Simulation summary

With HSE06 with spin–orbit coupling, we obtain for hole transport in CuBaAs in P-6m2 a S at carrier concentration 1e+18 cm⁻³ and T = 600 K of 382 μV/K, a S at carrier concentration 1e+19 cm⁻³ and T = 600 K of 281 μV/K and a S at carrier concentration 1e+20 cm⁻³ and T = 600 K of 133 μV/K. Calculations on hole transport in PbB2O3F2 in P31m with HSE06 with spin–orbit coupling yield a S at carrier concentration 1e+18 cm⁻³ and T = 600 K of 793 μV/K, a S at carrier concentration 1e+19 cm⁻³ and T = 600 K of 595 μV/K, a S at carrier concentration 1e+20 cm⁻³ and T = 600 K of 398 μV/K and a S at carrier concentration 1e+21 cm⁻³ and T = 600 K of 212 μV/K. Calculations on hole transport in SrBi6O20P4 in P-1 with HSE06 with spin–orbit coupling (remark: The holes are so heavy that they may hop rather than move in bands, which the calculation assumes) yield a S at carrier concentration 1e+18 cm⁻³ and T = 600 K of 782 μV/K, a S at carrier concentration 1e+19 cm⁻³ and T = 600 K of 584 μV/K, a S at carrier concentration 1e+20 cm⁻³ and T = 600 K of 385 μV/K and a S at carrier concentration 1e+21 cm⁻³ and T = 600 K of 188 μV/K. With HSE06 with spin–orbit coupling, we obtain for hole transport in Zn2CdMg2Se5 in Imm2 a S at carrier concentration 1e+18 cm⁻³ and T = 600 K of 579 μV/K, a S at carrier concentration 1e+19 cm⁻³ and T = 600 K of 382 μV/K, a S at carrier concentration 1e+20 cm⁻³ and T = 600 K of 191 μV/K and a S at carrier concentration 1e+21 cm⁻³ and T = 600 K of 69 μV/K. Calculations on hole transport in Sr3BO3P in P63/mmc with r2SCAN with spin–orbit coupling yield a S at carrier concentration 1e+18 cm⁻³ and T = 600 K of 738 μV/K, a S at carrier concentration 1e+19 cm⁻³ and T = 600 K of 540 μV/K, a S at carrier concentration 1e+20 cm⁻³ and T = 600 K of 340 μV/K and a S at carrier concentration 1e+21 cm⁻³ and T = 600 K of 137 μV/K. Calculations on free carriers (electrons) in GaAsO4 (gallium arsenate) in C2221 with HSE06 with spin–orbit coupling yield a S at carrier concentration 1e+18 cm⁻³ and T = 600 K of -483 μV/K, a S at carrier concentration 1e+19 cm⁻³ and T = 600 K of -288 μV/K and a S at carrier concentration 1e+20 cm⁻³ and T = 600 K of -117 μV/K. With HSE06 with spin–orbit coupling, we obtain for free carriers (electrons) in Mg2NF in I41/amd a S at carrier concentration 1e+18 cm⁻³ and T = 600 K of -433 μV/K, a S at carrier concentration 1e+19 cm⁻³ and T = 600 K of -240 μV/K and a S at carrier concentration 1e+20 cm⁻³ and T = 600 K of -85 μV/K. Calculations on free carriers (electrons) in Hg(NO3)(OH) (mercury(II) hydroxide nitrate) in P21/c with HSE06 with spin–orbit coupling yield a S at carrier concentration 1e+18 cm⁻³ and T = 600 K of -536 μV/K, a S at carrier concentration 1e+19 cm⁻³ and T = 600 K of -339 μV/K, a S at carrier concentration 1e+20 cm⁻³ and T = 600 K of -157 μV/K and a S at carrier concentration 1e+21 cm⁻³ and T = 600 K of -45 μV/K.